DFT results

Compound; Space group; Theory; Result
AgTeO₃; P2₁/m; r2SCAN; "optical dielectric constant 5.02; lowest optical phonon frequency at Γ 16 cm⁻¹; highest Γ-point phonon frequency including LO–TO splitting 771 cm⁻¹"
SnAl₂MgAs₄; I4̄2m; HSEsol; "optical dielectric constant 8.84; lowest optical phonon frequency at Γ 81 cm⁻¹; highest Γ-point phonon frequency including LO–TO splitting 376 cm⁻¹"
Gd3AsO7; Pnma; HSE06, on the structure from r2SCAN; optical dielectric constant 4.02
InLa₃Te₆; Cmc2₁; r2SCAN; optical dielectric constant 8.50
Nb₂Sr₃O₈; R3̄m; r2SCANh; "optical dielectric constant 3.33; lowest optical phonon frequency at Γ -102 cm⁻¹; highest Γ-point phonon frequency including LO–TO splitting 924 cm⁻¹"
Ba₃TeO₆; R3̄; r2SCANh; "optical dielectric constant 3.57; lowest optical phonon frequency at Γ 66 cm⁻¹; highest Γ-point phonon frequency including LO–TO splitting 717 cm⁻¹"
GaZnAgS₃; I4̄2d; HSE06; "optical dielectric constant 5.57; lowest optical phonon frequency at Γ 39 cm⁻¹; highest Γ-point phonon frequency including LO–TO splitting 388 cm⁻¹"
Sr₂SiO₄; Cmc2₁; r2SCAN0; "optical dielectric constant 3.34; lowest optical phonon frequency at Γ -317 cm⁻¹; highest Γ-point phonon frequency including LO–TO splitting 965 cm⁻¹"
NiAs₂O₄; P4₂/mbc; HSE06, on the structure from r2SCAN+U; optical dielectric constant 3.91
MgBaF₄; Cmc2₁; r2SCAN; "optical dielectric constant 2.23; lowest optical phonon frequency at Γ 55 cm⁻¹; highest Γ-point phonon frequency including LO–TO splitting 568 cm⁻¹"
MoCa₃O₆; P2₁/c; HSE06; "optical dielectric constant 4.06; lowest optical phonon frequency at Γ 79 cm⁻¹; highest Γ-point phonon frequency including LO–TO splitting 804 cm⁻¹"
BiInO3; Pna21; r2SCANh; "optical dielectric constant 5.11; lowest optical phonon frequency at Γ 56 cm⁻¹; highest Γ-point phonon frequency including LO–TO splitting 612 cm⁻¹"